bare W(110), reaction Hf(OiPr)4 → Hf(OiPr)3* + OiPr* (Hf(OiPr)4 = tetraisopropoxohafnium) at a full inhibitor layer of acetic acid (bound by AcOH → C2H3O2* + ½ H2; 7.4 per nm²), 1.48 nm² cell by rev-vdW-DF2//r2SCAN+rVV10 (remark: not checked against measurements; from a constrained structure, not a true saddle) → saddle-point energy relative to the isolated reactants 8.30 eV, E_a from the adsorbed state 9.05 eV, ΔE‡ shift of the TS level by the inhibitor (inhibited − uninhibited, best site on each) 11.20 eV